HSE06 predicts that Hf₀.₅Zr₀.₅O₂:(Ca,W) in the polar Pca2₁ phase, on 3.12% and 3.12% of cation sites respectively (0 GPa, Hf₁₅Zr₁₅CaWO₆₄ quasirandom supercell, single configuration, single domain, 1-axis on the long axis, 3-axis on the polarization vector as defined from cubic fluorite) (remark: not checked against measurements) has a piezoelectric coefficient e33 of -1.52 C m⁻², a piezoelectric coefficient e31 of -2.60 C m⁻², a piezoelectric coefficient e32 of -1.74 C m⁻², a piezoelectric coefficient e15 of -0.41 C m⁻² and a piezoelectric coefficient e24 of 0.56 C m⁻².

LDA predicts that orthorhombic Pca2_1 HfO₂:Sr (3.12% of cation sites) with compensating vacancies on 1.56% and additional uncompensated vacancies on 3.12% of the O sites (0 GPa, Hf₃₁SrO₆₁ quasirandom supercell, single configuration, single domain, 1-axis on the long axis, 3-axis on the polarization vector as defined from cubic fluorite) (remark: not checked against measurements) has a piezoelectric coefficient e33 of -1.65 C m⁻², a piezoelectric coefficient e31 of -1.00 C m⁻², a piezoelectric coefficient e32 of -1.33 C m⁻², a piezoelectric coefficient e15 of -0.11 C m⁻² and a piezoelectric coefficient e24 of 0.62 C m⁻².